amorphous SiO₂ surface with an OH density of 4.1 nm⁻², reaction O-H* + MoCl5 → O-MoCl4* + HCl at a full inhibitor layer of butyl(dimethylamino)dimethylsilane (bound by SiMe2(nBu)(NMe2) + H* → SiC6H15* + C2H7N; 2.1 per nm²), less one molecule per cell,, 1.45 nm² surface unit cell, gas-phase pressure of 10 Pa by transition-state theory on HSE06-D3(BJ)//r²SCAN+rVV10 (remark: not checked against measurements; one patch of a glass that a learned potential made; the slab has a lower form; with estimated vibrations) -> Arrhenius activation energy of the reaction from the adsorbed state at 400 °C 0.66 eV, log10 k_fwd (k_fwd in s⁻¹, adsorbed reactant) at 400 °C 6.7, base-10 logarithm of the reverse rate coefficient in s⁻¹ at 400 °C 5.6, Arrhenius activation energy for product desorption into the gas phase at 400 °C 0.26 eV, 400 °C desorption rate constant of the gaseous product, as log10(k/s⁻¹) 12.4, decadic logarithm of the reaction probability per incident molecule at 400 °C -4.4